compound	space group	functional	formation energy from the elements [eV/atom]
FePdOCl₃	Cm	r²SCAN+U+rVV10	-0.8